Computed values

Calculations on the Al recoil in AlN [P63mc] (wurtzite, coordinated by 4 N, 192-atom supercell at 0 K, recoil direction about 3° from [11-20] and 33° from the direction to a bonded neighbor, impact parameter 0.2 Å with the Al atom 3.1 Å ahead) with r2SCAN molecular dynamics yield a peak displacement of the struck atom (11.9 eV recoil) of 1.44 Å, a peak displacement of the struck atom (14.3 eV recoil) of 1.67 Å, a peak displacement of the struck atom (17.2 eV recoil) of 1.87 Å, a peak displacement of the struck atom (20.6 eV recoil) of 2.03 Å, a peak displacement of the struck atom (24.8 eV recoil) of 2.15 Å and a peak displacement of the struck atom (29.7 eV recoil) of 2.27 Å.
With RPBE//rev-vdW-DF2, we obtain for the decomposition step of surface-bound cyclic CCH(O)CH2CH2CHCH to cyclic CCH(O)CH2CHCHCH plus adsorbed H on Ru(10-11) an E_TS − E_IS, with the adsorbed reactant as initial state of 0.40 eV.
With optB88-vdW//rev-vdW-DF2, we obtain for Ti(CH3CH(CH3)O)(CH3C(CH3)O) adsorbed on Al-terminated Al3Ti(110) (remark: the same calculation in rev-vdW-DF2 missed its lab check; the program warned about an electronic state) a ΔE_f [Ti(s), CH4(g), H2O(g), H2(g) reference] of 1.01 eV.
With CCSD(T)//ωB97X-D3(BJ), we obtain for the gas-phase ion-pair formation e⁻ + SiMe2(tBu) → SiMe(tBu)⁺ + CH3⁻ + e⁻ (remark: not checked against measurements) an E_th (thermochemical, 0 K) of 10.17 eV.
With DD-PBE0, we obtain for an O vacancy that has trapped two H in amorphous In–Zn oxide of composition In:Zn = 1:2 (remark: a learned potential made the glass; not checked against measurements; a larger cell would probably lower r2SCAN's barrier at some sites) a standard deviation across sites of the lowest single-step barrier for H2 formation from two metal-bound H atoms in charge state 0 of 0.26 eV and a site-to-site variation (1σ) in the lowest single-hop activation barrier for 2 metal–H → metal–H + hydroxyl with net charge 0 of 0.35 eV.
With LDA, we obtain for Si-substituted rutile TiO2 (1 Si_Ti per 8-f.u. cell) (monodomain P1 film, (101) orientation, epitaxially clamped to MoO2, axes of the rutile aristotype, constant-strain response at 0 K) (remark: the same calculation in r2SCAN+rVV10 missed its lab check; the cell is polar, so this may be a frozen ferroelectric's response; undoped rutile TiO2 comes out much too soft) a relative permittivity normal to the film between −1 and +1 MV/cm of 61.5, an out-of-plane induced polarization at 1 MV/cm (stiffer sense) of 5.29 μC cm⁻² and a stored energy density U (E = 1 MV/cm, out of plane, stiffer polarity) of 2.63 J/cm³.
Calculations on La4Rh3 [I-43d] (r2SCAN structure) with r2SCAN yield a Sharvin conductance per unit area through the (001) plane of 0.295 ×10¹⁵ S/m², a Sharvin conductance per unit area through the (110) plane of 0.296 ×10¹⁵ S/m² and a Sharvin conductance per unit area through the (111) plane of 0.292 ×10¹⁵ S/m².
Calculations on anatase TiO2 co-doped with 4 Al and 4 Sb on Ti sites per 8 formula units (stress-free P2/c cell, most stable atomic arrangement found) with r2SCAN+rVV10 (remark: not checked against measurements) yield an average Al bond length of 1.906 Å, an ECN of Al of 5.9, an average Sb bond length of 1.975 Å and an ECN of Sb of 5.9.
With HISS, we obtain for a Li atom occupying a Ga lattice site in wurtzite GaN [P63mc] (spin magnetic moments of 1 and 0 μB in charge states -1 and -2, respectively) (remark: such barriers missed their lab check, and real ones can be far lower) a classical thermal barrier for electron capture from the 1D configuration-coordinate model, starting charge state -1 of 0.69 eV, a Marcus electron-capture barrier, q = -1 of 0.72 eV and an E_b (Marcus), hole capture, q = -2 of 0.15 eV.
With HSE06 on r2SCAN geometries, we obtain for an O atom (neighbours Ga at 1.86 Å (which has 3 O), In at 2.10 Å (5 O), In at 2.16 Å (5 O); 3.18 Å from the defect) at an O vacancy holding one H (charge 0; as H on metal; the missing O was bonded to 2 In and 1 Ga; nearest metals In at 1.9 Å, In at 2.0 Å, Ga at 2.7 Å, In at 3.4 Å and In at 3.6 Å) in amorphous In-Ga oxide (In:Ga = 2:1) (remark: a learned potential made the glass; it may ionize in a larger cell; this form is never the stable one in HSE06) a spin-up minus spin-down s-electron count in the atomic PAW sphere of 0.005 electrons and an on-site p spin magnetisation within the PAW radius of 0.063 electrons.
With LAK on r2SCAN geometries, we obtain for an O atom (bonded to 1 In and 2 Ga; 2.94 Å from the defect) at an O vacancy holding one H (charge +1; as H on metal; the missing O was bonded to 3 In; nearest metals In at 2.1 Å, In at 2.1 Å, In at 2.2 Å, Zn at 2.9 Å and Ga at 3.4 Å) in amorphous InGaZnO4 quenched at 3 K/ps (remark: such values missed their lab check; a learned potential made the glass) a ¹⁷O QCC (C_Q) of 5.66 MHz.
Calculations on a metal with a share of the trapped electrons at an O vacancy (charge 0) in amorphous 5:1:3 indium-gallium-zinc oxide with HSE06 on r2SCAN geometries (remark: such values missed their lab check, which had only other elements; a learned potential made the glass; some sites may ionize in a larger cell; some sites aren't minima in HSE06) yield an average absolute ¹¹⁵In quadrupole coupling constant C_Q over 16 sites occupied by In of 226 MHz, a ¹¹⁵In nuclear quadrupole coupling constant C_Q (absolute value, minimum over 16 indium sites) of 92 MHz, a maximum magnitude of the ¹¹⁵In quadrupolar coupling constant C_Q over 16 In sites of 403 MHz, a 1σ variation over 16 In sites in the unsigned ¹¹⁵In NMR quadrupolar coupling C_Q of 86 MHz, a mean magnitude of the ¹¹⁵In quadrupolar coupling constant C_Q over the 4 sites coordinated by 3 O of 279 MHz and a mean magnitude of the ¹¹⁵In quadrupolar coupling constant C_Q over the 6 sites coordinated by 4 O of 230 MHz.
Calculations on the reaction [C5H7O2]* + Hf(MeCp)2Me(OMe) → Me* + [C5H7O2]Hf(MeCp)2(OMe) (Hf(MeCp)2Me(OMe) = methoxo(methyl)bis(methylcyclopentadienyl)hafnium) at a full inhibitor layer of acetylacetone (enol) (bound by Hacac + NH2* → C5H7O2* + NH3; 3.4 per nm²) on a-Si3N4 surface bearing 4.3 NH2 groups and 4.3 NH groups per nm² (at a gas pressure of 10 Pa, in a 1.16 nm² simulation cell) with transition-state theory on optB88-vdW//r2SCAN+rVV10 (remark: not checked against measurements; from a constrained structure, not a true saddle; its edge-sharing tetrahedra may be unusually reactive; one patch of a glass that a learned potential made; the final products' energy is unknown; the slab has a lower form; with estimated vibrations) yield a log₁₀ of the net reaction rate per surface site (s⁻¹) at 150 °C, side reactions ignored of -64.5, a log₁₀ of the net reaction rate per surface site (s⁻¹) at 250 °C, side reactions ignored of -53.1 and a log₁₀ of the net reaction rate per surface site (s⁻¹) at 350 °C, side reactions ignored of -45.4.
Calculations on the unimolecular decomposition of GaH(NH3)(g) to Ga(NH3)(g) and H(g) with r2SCAN-D4//ωB97X-D3(BJ) (remark: not checked against measurements) yield a bond strength (BDE, 0 K) of 2.77 eV.
With r2SCAN+rVV10, we obtain for one H2O molecule in Ga2O3 (amorphous) (at rest in the lowest-energy site of one cell, centered 2.24 Å from the nearest atom of the pristine glass, shortest contact H–O 1.68 Å) (remark: a learned potential made the glass; for the intact gas, which may also react with the glass) a 7th highest harmonic frequency from the guest-only partial Hessian of 290 cm⁻¹, a 8th highest harmonic frequency from the guest-only partial Hessian of 280 cm⁻¹ and a 9th highest harmonic frequency from the guest-only partial Hessian of 220 cm⁻¹.
With PBEsol (partly with r2SCAN force constants) + T-matrix and Boltzmann transport, we obtain for a H atom occupying a P lattice site in zinc-blende AlP (charge state +2, off-center H, free-carrier scattering neglected, defect concentration 1×10²⁰ cm⁻³, 300 K, RTA) (remark: the same calculation in r2SCAN missed its lab check on dopants that give free carriers; the defect's scattering is probably a little low) a frequency at which the cumulative κ_L reaches 50% of its total of 1.7 THz and a MFP below which phonons contribute 50% of the lattice thermal conductivity of 260 nm.